Computed values

* Ag2Au (space group P-3m1, No. 164), In-on-Ag substitution, with 25% indium: DFT-PBE DOS within ~0.4 eV of E_F 0.295 states/eV per atom
* Al6NiPt3 (space group P3m1, No. 156): DFT-PBEsol DOS within ~0.4 eV of E_F 0.216 states/eV per atom